r2SCAN gives an ordinary Si–O bond near the interface between the SiO2 film and the polar surfaces of 4H-SiC (model no. 4) (1.4 Å into the amorphous SiO2 from interface 1, the Si face, (0001), of 4H-SiC against SiO2, total charge 0, reaction: Si-O + H2 → Si-H + H-O) (remark: one path at one site in one model; only H's modes are counted; not checked against measurements) a ZPE correction to the forward barrier (H) of 0.088 eV, a ΔZPE of the forward barrier for D of 0.062 eV, a ZPVE correction to the reverse reaction barrier with H of -0.131 eV, a ZPVE correction to the reverse reaction barrier with D of -0.093 eV, a zero-point energy correction to the reaction energy, with hydrogen of 0.219 eV and a zero-point vibrational energy (ZPVE) correction to the energy of reaction, deuterium case of 0.155 eV.

r2SCAN gives a near-interface Si dangling bond with two O and one Si back-bonds at SiO2 on Si(111) (1.4 Å into the amorphous SiO2 from interface 1, total charge 0, reaction: Si-H + H′2 → Si-H′ + HH′) (remark: one path at one site in one model; only H's modes are counted; the same calculation in HSE06 missed its lab check) a ZPE correction to the forward barrier (H) of -0.025 eV, a ΔZPE of the forward barrier for D of -0.018 eV, a ZPVE correction to the reverse reaction barrier with H of -0.027 eV, a ZPVE correction to the reverse reaction barrier with D of -0.019 eV, a zero-point energy correction to the reaction energy, with hydrogen of 0.002 eV and a zero-point vibrational energy (ZPVE) correction to the energy of reaction, deuterium case of 0.001 eV.

r2SCAN predicts that an O vacancy near the Al2O3/4H-SiC(0001) interface (3.4 Å into the amorphous Al2O3 from interface 1, the Si face, (0001), of 4H-SiC against Al2O3, total charge +1, reaction: H in the O vacancy → the vacancy + H on a nearby anion) (remark: one path at one site in one model; may include a change elsewhere in the stack; more than one step, with one saddle converged; the products have a lower arrangement; only H's modes are counted; not checked against measurements) has a ZPE correction to the forward barrier (H) of -0.083 eV, a ΔZPE of the forward barrier for D of -0.058 eV, a ZPVE correction to the reverse reaction barrier with H of -0.186 eV, a ZPVE correction to the reverse reaction barrier with D of -0.131 eV, a zero-point energy correction to the reaction energy, with hydrogen of 0.103 eV and a zero-point vibrational energy (ZPVE) correction to the energy of reaction, deuterium case of 0.073 eV.

r2SCAN gives oxygen vacancy (V_O) in the vicinity of the GeO2/Ge(001) interface (0.6 Å into the amorphous GeO2 from interface 1, total charge 0, reaction: among the atoms of Ge-Ge + NH3, a step that breaks N-H and forms Ge-H) (remark: one path at one site in one model; a more direct path may be much lower; an end point may not be fully relaxed; the path dips below its start; only H's modes are counted; not checked against measurements) a ZPE correction to the forward barrier (H) of -0.183 eV, a ΔZPE of the forward barrier for D of -0.129 eV, a ZPVE correction to the reverse reaction barrier with H of -0.084 eV, a ZPVE correction to the reverse reaction barrier with D of -0.060 eV, a zero-point energy correction to the reaction energy, with hydrogen of -0.098 eV and a zero-point vibrational energy (ZPVE) correction to the energy of reaction, deuterium case of -0.069 eV.

r2SCAN gives an oxygen vacancy (V_O) in the vicinity of the β-Ga2O3(-201)/amorphous Al2O3 interface (5.0 Å into the amorphous Al2O3 from interface 1, total charge +2, reaction: H in the O vacancy + H on a nearby anion → the vacancy + H2) (remark: one path at one site in one model; only H's modes are counted; not checked against measurements) a ZPE correction to the forward barrier (H) of -0.099 eV, a ΔZPE of the forward barrier for D of -0.070 eV, a ZPVE correction to the reverse reaction barrier with H of 0.030 eV, a ZPVE correction to the reverse reaction barrier with D of 0.021 eV, a zero-point energy correction to the reaction energy, with hydrogen of -0.129 eV and a zero-point vibrational energy (ZPVE) correction to the energy of reaction, deuterium case of -0.091 eV.

r2SCAN predicts that an O vacancy near the interface of HfO2 on GaN(0001) (3.0 Å into the amorphous HfO2 from interface 1, the Ga face, (0001), of GaN against HfO2, total charge +1, reaction: H in the O vacancy → the vacancy + H on a nearby anion) (remark: one path at one site in one model; the products have a lower arrangement; only H's modes are counted, with one too many at the saddle; not checked against measurements) has a ZPE correction to the forward barrier (H) of 0.010 eV, a ΔZPE of the forward barrier for D of 0.007 eV, a ZPVE correction to the reverse reaction barrier with H of -0.085 eV, a ZPVE correction to the reverse reaction barrier with D of -0.060 eV, a zero-point energy correction to the reaction energy, with hydrogen of 0.096 eV and a zero-point vibrational energy (ZPVE) correction to the energy of reaction, deuterium case of 0.068 eV.

r2SCAN predicts that a Ga dangling bond (backed by three N) near the interface of SiO2 on the polar faces of GaN (0.7 Å into the GaN from interface 1, the Ga face, (0001), of GaN against SiO2, total charge 0, reaction: among the atoms of Ga-H + NH3, a step that breaks Ga-H and N-H and forms Ga-N and H-H) (remark: one path at one site in one model; a more direct path may be much lower; only H's modes are counted; not checked against measurements) has a ZPE correction to the forward barrier (H) of -0.122 eV, a ΔZPE of the forward barrier for D of -0.086 eV, a ZPVE correction to the reverse reaction barrier with H of 0.004 eV, a ZPVE correction to the reverse reaction barrier with D of 0.003 eV, a zero-point energy correction to the reaction energy, with hydrogen of -0.126 eV and a zero-point vibrational energy (ZPVE) correction to the energy of reaction, deuterium case of -0.089 eV.

r2SCAN gives oxygen vacancy (V_O) close to the interface between amorphous Hf0.5Zr0.5O2 and amorphous SiO2 (1.2 Å into the amorphous Hf0.5Zr0.5O2 from interface 1, total charge +2, reaction: H in the O vacancy + H on a nearby anion → the vacancy + H2) (remark: one path at one site in one model; may include a change elsewhere in the stack; only H's modes are counted; not checked against measurements) a ZPE correction to the forward barrier (H) of -0.174 eV, a ΔZPE of the forward barrier for D of -0.123 eV, a ZPVE correction to the reverse reaction barrier with H of -0.047 eV, a ZPVE correction to the reverse reaction barrier with D of -0.033 eV, a zero-point energy correction to the reaction energy, with hydrogen of -0.127 eV and a zero-point vibrational energy (ZPVE) correction to the energy of reaction, deuterium case of -0.090 eV.

r2SCAN gives a Ge dangling bond with two Ge and one Si back-bond near the SiO2/Si0.25Ge0.75(001) interface, the Si0.25Ge0.75 relaxed (0.5 Å into the Si0.25Ge0.75 from interface 2, total charge 0, reaction: Ge-H + H2O → Ge-OH + H2) (remark: one path at one site in one model; the products have a lower arrangement; only H's modes are counted; not checked against measurements) a ZPE correction to the forward barrier (H) of -0.168 eV, a ΔZPE of the forward barrier for D of -0.119 eV, a ZPVE correction to the reverse reaction barrier with H of -0.092 eV, a ZPVE correction to the reverse reaction barrier with D of -0.065 eV, a zero-point energy correction to the reaction energy, with hydrogen of -0.076 eV and a zero-point vibrational energy (ZPVE) correction to the energy of reaction, deuterium case of -0.054 eV.

r²SCAN+rVV10 gives an O DB with two Hf back bonds near the amorphous HfO2/monolayer MoS2 interface (1.4 Å into the amorphous HfO2 from interface 2, total charge 0, reaction: O-H + H′2 → O-H′ + HH′) (remark: one path at one site in one model; only H's modes are counted; not checked against measurements) a ZPE correction to the forward barrier (H) of -0.065 eV, a ΔZPE of the forward barrier for D of -0.046 eV, a ZPVE correction to the reverse reaction barrier with H of -0.056 eV, a ZPVE correction to the reverse reaction barrier with D of -0.039 eV, a zero-point energy correction to the reaction energy, with hydrogen of -0.010 eV and a zero-point vibrational energy (ZPVE) correction to the energy of reaction, deuterium case of -0.007 eV.

r2SCAN predicts that nitrogen vacancy near the Al2O3/GaN(0001) interface (3.5 Å into the GaN from interface 2, the N face, (000-1), of GaN against Al2O3, total charge +2, reaction: H in the N vacancy → the vacancy + H on a nearby anion) (remark: one path at one site in one model; only H's modes are counted; not checked against measurements) has a ZPE correction to the forward barrier (H) of 0.004 eV, a ΔZPE of the forward barrier for D of 0.003 eV, a ZPVE correction to the reverse reaction barrier with H of -0.160 eV, a ZPVE correction to the reverse reaction barrier with D of -0.113 eV, a zero-point energy correction to the reaction energy, with hydrogen of 0.165 eV and a zero-point vibrational energy (ZPVE) correction to the energy of reaction, deuterium case of 0.116 eV.

r2SCAN gives a regular Al-O bond near the interface of Al2SiO5 on GaN(0001) (1.1 Å into the amorphous Al2SiO5 from interface 2, the N face, (000-1), of GaN against Al2SiO5, total charge 0, reaction: Al-O + H2 → Al-H + H-O) (remark: one path at one site in one model; the bonds that change differ from those named; the products have a lower arrangement; only H's modes are counted, with one too many at the saddle; not checked against measurements) a ZPE correction to the forward barrier (H) of 0.026 eV, a ΔZPE of the forward barrier for D of 0.019 eV, a ZPVE correction to the reverse reaction barrier with H of -0.012 eV, a ZPVE correction to the reverse reaction barrier with D of -0.009 eV, a zero-point energy correction to the reaction energy, with hydrogen of 0.039 eV and a zero-point vibrational energy (ZPVE) correction to the energy of reaction, deuterium case of 0.027 eV.

r2SCAN gives a dangling bond of Si3≡Si• type near the Si(001)/HfO2 interface (0.6 Å into the Si from interface 1, the upper (001) face of Si against HfO2, total charge 0, reaction: Si-H + H′2 → Si-H′ + HH′) (remark: one path at one site in one model; an end point may not be fully relaxed; more than one step, with one saddle converged; only H's modes are counted; the same calculation in HSE06 missed its lab check) a ZPE correction to the forward barrier (H) of -0.107 eV, a ΔZPE of the forward barrier for D of -0.076 eV, a ZPVE correction to the reverse reaction barrier with H of -0.077 eV, a ZPVE correction to the reverse reaction barrier with D of -0.055 eV, a zero-point energy correction to the reaction energy, with hydrogen of -0.030 eV and a zero-point vibrational energy (ZPVE) correction to the energy of reaction, deuterium case of -0.021 eV.

r2SCAN predicts that a dangling bond of Si3≡Si• type near the Si(001)/HfSiO4 interface (0.5 Å into the Si from interface 2, the lower (001) face of Si against HfSiO4, total charge 0, reaction: Si-H + H′2 → Si-H′ + HH′) (remark: one path at one site in one model; only H's modes are counted; the same calculation in HSE06 missed its lab check) has a ZPE correction to the forward barrier (H) of -0.039 eV, a ΔZPE of the forward barrier for D of -0.028 eV, a ZPVE correction to the reverse reaction barrier with H of -0.031 eV, a ZPVE correction to the reverse reaction barrier with D of -0.022 eV, a zero-point energy correction to the reaction energy, with hydrogen of -0.008 eV and a zero-point vibrational energy (ZPVE) correction to the energy of reaction, deuterium case of -0.006 eV.

r2SCAN predicts that a near-interfacial As-centered dangling bond in Al2O3-on-In0.5Ga0.5As(110) (back-bond atoms: 2 Ga, 1 In) (1.1 Å into the In0.5Ga0.5As from interface 2, the lower (110) face of In0.5Ga0.5As against Al2O3, total charge 0, reaction: As-H → bare As + H on a nearby anion) (remark: one path at one site in one model; an end point may not be fully relaxed; more than one step, with one saddle converged; the path dips below its start; only H's modes are counted; not checked against measurements) has a ZPE correction to the forward barrier (H) of -0.080 eV, a ΔZPE of the forward barrier for D of -0.057 eV, a ZPVE correction to the reverse reaction barrier with H of -0.154 eV, a ZPVE correction to the reverse reaction barrier with D of -0.109 eV, a zero-point energy correction to the reaction energy, with hydrogen of 0.074 eV and a zero-point vibrational energy (ZPVE) correction to the energy of reaction, deuterium case of 0.053 eV.

r2SCAN predicts that an O vacancy near the interface of amorphous HfO2 on amorphous SiO2 (model 2) (1.0 Å into the amorphous HfO2 from interface 1, total charge +2, reaction: H in the O vacancy + H on a nearby anion → the vacancy + H2) (remark: one path at one site in one model; the reactants have a lower arrangement; only H's modes are counted; not checked against measurements) has a ZPE correction to the forward barrier (H) of -0.111 eV, a ΔZPE of the forward barrier for D of -0.078 eV, a ZPVE correction to the reverse reaction barrier with H of -0.056 eV, a ZPVE correction to the reverse reaction barrier with D of -0.040 eV, a zero-point energy correction to the reaction energy, with hydrogen of -0.055 eV and a zero-point vibrational energy (ZPVE) correction to the energy of reaction, deuterium case of -0.039 eV.

r2SCAN predicts that an O3≡Si• dangling bond near the SiO2/Si0.75Ge0.25(110) interface, with the Si0.75Ge0.25 pseudomorphically strained to Si (4.3 Å into the amorphous SiO2 from interface 2, total charge 0, reaction: Si-H + H′2 → Si-H′ + HH′) (remark: one path at one site in one model; only H's modes are counted; the same calculation in HSE06 missed its lab check) has a ZPE correction to the forward barrier (H) of 0.019 eV, a ΔZPE of the forward barrier for D of 0.013 eV, a ZPVE correction to the reverse reaction barrier with H of 0.016 eV, a ZPVE correction to the reverse reaction barrier with D of 0.011 eV, a zero-point energy correction to the reaction energy, with hydrogen of 0.003 eV and a zero-point vibrational energy (ZPVE) correction to the energy of reaction, deuterium case of 0.002 eV.